CCSD(T)//ωB97X-D3(BJ) gives the gas-phase ion-pair formation e⁻ + AlH(OMe) → AlH⁺ + OCH3⁻ + e⁻ (remark: not checked against measurements) a thermodynamic threshold energy at 0 K of 10.19 eV.
r2SCAN-D4//ωB97X-D3(BJ) predicts that the electron-induced heterolytic cleavage TeOBr → TeO⁺ + Br⁻ in the gas phase (remark: not checked against measurements) has a thermodynamic threshold energy at 0 K of 8.30 eV.
B2GP-PLYP-D3(BJ)//ωB97X-D3(BJ) gives the gas-phase dissociative electron attachment e⁻ + SiH3(nPr) → SiH2(nPr)⁻ + H (remark: not checked against measurements) a thermodynamic threshold energy at 0 K of 2.74 eV.
PBE0-D3(BJ)//ωB97X-D3(BJ) gives the Mn(CO)5⁺ + Br + 2e⁻ channel in electron ionization of gaseous MnBr(CO)5 (remark: not checked against measurements) a thermodynamic threshold energy at 0 K of 10.25 eV.